Computed values

According to r²SCAN, Fe3PdAs4 (space group P2_1/m) has a volume per atom of 14.9 Å³ per atom.
According to GGA-PBE, CdScRe3N6 (space group R3) has a volume per atom of 11.6 Å³ per atom.